Computed values

| Crystal | Symmetry | Method | Remark | Energy of mixing from K2NiCl5 and Cs2NiCl5 in the I4mm structure [meV/atom] |
|---|---|---|---|---|
| CsKNiCl5 | #44 | SevenNet-l3i5+D3(BJ) (machine-learned potential) | doubtful: the cell and its end members may not have kept one structure | 11.90 |